formula  method  remark  result
film of X1-La2SiO5(100) on orthorhombic AgCuS(001)  r2SCAN+rVV10  -  work of separation 0.939 J/m2; shortest film–substrate distance 1.98 Å; interface dipole barrier -2.12 eV
2L-Ca2N  r2SCAN+rVV10  -  work of separation 1.35 J/m2; tangential interface stiffness (Kt) 8.26 GPa/nm; gap between the layers' outermost nuclei 3.73 Å
film of pyrite-type PdAs2(100) on cubic BaSnO3(100)  r2SCAN+rVV10  this method failed a lab check: work of separation  work of separation 1.31 J/m2
film of tetragonal ZrO2(101) on scheelite-type CaZnF4(112), coincidence cell 2  r2SCAN+rVV10  -  work of separation 2.06 J/m2; shortest film–substrate distance 1.91 Å; interface dipole barrier -0.456 eV
film of rhombohedral RbLaSe2(10-14) on tetragonal LaOF(001)  r2SCAN+rVV10  -  work of separation 0.833 J/m2; shortest film–substrate distance 2.38 Å; interface dipole barrier -1.16 eV
film of trigonal Si3N4(10-10) on perovskite CaSnO3(100), coincidence cell 2  r2SCAN+rVV10  -  work of separation 3.70 J/m2; shortest film–substrate distance 1.63 Å; interface dipole barrier 2.84 eV
film of rutile IrO2(100) on hexagonal AlN(11-20), coincidence cell 2  r2SCAN+rVV10  this method failed a lab check: work of separation  work of separation 2.45 J/m2
film of monoclinic TaAs2(10-1) on cubic LaSe(100)  r2SCAN+rVV10  -  work of separation 1.49 J/m2; shortest film–substrate distance 2.86 Å; CPD 2.85 eV
film of tetragonal Rb2CaH4(001) on tetragonal Ba2SnO4(001)  r2SCAN+rVV10  -  work of separation 0.329 J/m2; shortest film–substrate distance 2.83 Å; interface dipole barrier 0.353 eV
film of monoclinic Gd3BiO3(001) on hexagonal MoSe2(0001), coincidence cell 2  r2SCAN+rVV10  -  work of separation 0.672 J/m2; shortest film–substrate distance 3.02 Å; interface dipole barrier -1.73 eV
film of PbFCl-type CaHBr(001) on cubic Si(100), coincidence cell 2  r2SCAN+rVV10  -  work of separation 0.256 J/m2; shortest film–substrate distance 3.20 Å; interface dipole barrier -0.199 eV
Im-3m V(110) on I-42d CuInSe2(101), fit 2  r2SCAN+rVV10  this method failed a lab check: work of separation  work of separation 2.90 J/m2
Cmcm BaPdS2(010) on F-43m ZnSe(110)  r2SCAN+rVV10  -  work of separation 0.572 J/m2; shortest film–substrate distance 2.42 Å; interface dipole barrier -2.26 eV
Cmcm ZrGe2(010) on Fm-3m SnTe(110)  r2SCAN+rVV10  this method failed a lab check: work of separation  work of separation 1.32 J/m2
film of rhombohedral KYS2(0001) on tetragonal BaTiO3(100), coincidence cell 3  r2SCAN+rVV10  -  work of separation 0.561 J/m2; shortest film–substrate distance 2.72 Å; interface dipole barrier -2.34 eV
film of cubic PtSn2(110) on orthorhombic Y3Ge4(001)  r2SCAN+rVV10  -  work of separation 1.47 J/m2; shortest film–substrate distance 2.52 Å; CPD 1.46 eV